Simulation summary

formula & symmetry & system & theory & remark & result \\
\hline
V$_{2}$NiCuO$_{7}$ & Cc, No. 9 & - & OFR2 & - & calculated band-gap energy 0.43 eV \\
Ba5Ta4O15 & P-3m1 & As substituting for O (site 3 of 3), 1 in 15 & r2SCAN & - & unit-cell parameter a 6.023 Å; unit-cell edge length c 12.21 Å; average distance from the dopant site to its nearest neighbor 2.534 Å; atomic volume change ΔΩ/Ω$_{0}$ 7.652 % \\
Ru$_{2}$LaSi$_{2}$N(100) surface & I4/mmm, No. 139 & 6.1 Å thick layer & r2SCAN+SOC & - & work function Φ 4.22 eV \\
SnPd$_{6}$Ca$_{2}$(0001) surface & P$\bar{3}$m1, No. 164 & 11.9 Å thick layer & HSE06 & - & calculated band-gap energy 0.00 eV \\
Al$_{6}$Ti(100) surface & C2/m, No. 12 & 9.5 Å thick layer & PBEsol & - & surface formation energy 1.08 J/m² \\
Sr$_{3}$SbBr$_{3}$ & Pm$\bar{3}$m, No. 221 & Sb$_{\mathrm{Br}}^{0}$, 28 atoms per supercell & vdW-DF-cx & doubtful: the moment doesn't fit the electron count, so bands are partly filled on this k-mesh & total spin moment per cell 1.818 Bohr magnetons; highest spin moment of any atom 1.170 Bohr magnetons \\
Cu$_{2}$AgPS$_{4}$ & Pmn2$_{1}$, No. 31 & Ti$_{\mathrm{P}}$, 1 of 4 replaced & HSE06 & doubtful: it includes the strain energy of another functional's geometry & substitutional energy -1.78 eV \\
Cr$_{3}$TiC$_{2}$N$_{2}$ & C2/m, No. 12 & - & HSE06 & - & density of states N(E) averaged over approximately E$_{F}$ ± 0.4 eV 0.216 states/eV per atom \\
Y$_{2}$Ge & P31m, No. 157 & Va$_{\mathrm{Ge}}^{0}$ (site 1 of 2), 27 atoms per supercell & r2SCAN & - & density of states N(E) averaged over approximately E$_{F}$ ± 0.4 eV 1.155 states/eV per atom \\
full-Heusler BiAuSr$_{2}$(110) surface & - & 8.3 Å thick layer & HSE12s & doubtful: the gap is so narrow that the bands may be crossed or inverted & calculated band-gap energy 0.06 eV \\
InAu & - & thin (001)-oriented layer, thickness ≈ 13 Å & HSE06 & - & calculated band-gap energy 0.00 eV \\
Mg3ScPt12 & P4/mmm & neutral Mg-on-Pt antisite (site 5 of 5), 32-atom cell, from the pure elements & WC & doubtful: it includes the strain energy of another functional's geometry & ΔE$_{f}$ -1.04 eV \\
trirutile-type nickel tantalate & - & Sn$_{\mathrm{Ta}}$, 1 of 8 replaced & LDA & doubtful: it includes the strain energy of another functional's geometry & substitutional energy 5.89 eV \\
Co$_{4}$LaCaAs$_{4}$(101) surface & P4/mmm, No. 123 & 3.7 Å thick layer & HSE06 & - & density of states N(E) averaged over approximately E$_{F}$ ± 0.2 eV 0.207 states/eV per atom; degree of spin polarisation around E$_{F}$ 4.49 %; highest spin moment of any atom 1.732 Bohr magnetons \\
Al$_{8}$Mn$_{4}$ScHf & P4/mmm, No. 123 & - & r2SCAN & doubtful & cell volume per atom 15.4 A^3/atom \\
NbWIrO9 & P3 & neutral W interstitial, 36-atom cell & r2SCAN & - & maximum host-atom displacement 0.950 Å \\
scheelite-type RbO$_{4}$I(001) surface & - & 12.9 Å thick layer & HSE06 & - & E$_{vac}$ − E$_{CBM}$ 4.21 eV \\
CuAgLa$_{2}$(110) surface & Pmc2$_{1}$, No. 26 & 3.7 Å thick layer & BEEF-vdW & - & work function Φ 3.62 eV \\
Sc$_{2}$Sb(101) surface & P4/nmm, No. 129 & 11.0 Å thick layer & HSE06 & - & work function Φ 2.74 eV \\
AlIr$_{2}$HfSr & I$\bar{4}$m2, No. 119 & - & r2SCAN+SOC & - & density of states N(E) averaged over approximately E$_{F}$ ± 0.4 eV 0.496 states/eV per atom \\
NbPt8 & I4/mmm & - & PBEsol & - & density of states N(E) averaged over approximately E$_{F}$ ± 0.2 eV 0.867 states/eV per atom; G$_{Hill}$ 99.45 GPa; modulus of elasticity (Hill average) 267.2 GPa; elastic stiffness constant C$_{11}$ 419.0 GPa; elastic stiffness constant C$_{12}$ 192.2 GPa; elastic stiffness constant C$_{13}$ 237.8 GPa \\
Mo$_{2}$W$_{3}$Nb & Imma, No. 74 & - & PBEsol & - & density of states N(E) averaged over approximately E$_{F}$ ± 0.4 eV 0.473 states/eV per atom \\
Ga$_{5}$InTeSe$_{5}$ & - & In$_{\mathrm{Ga}}^{0}$ (site 1 of 5) in a sheet, 36 atoms per supercell & r2SCAN & doubtful & valence band maximum below the vacuum level 5.76 eV \\
chalcopyrite zinc tin antimonide & - & Mn$_{\mathrm{Sn}}$, doped with 25% manganese & r2SCAN & - & unit-cell parameter a 6.254 Å; unit-cell edge length c 12.57 Å; average bond length at the dopant site (4 nearest neighbors) 2.691 Å; atomic volume change ΔΩ/Ω$_{0}$ -2.556 % \\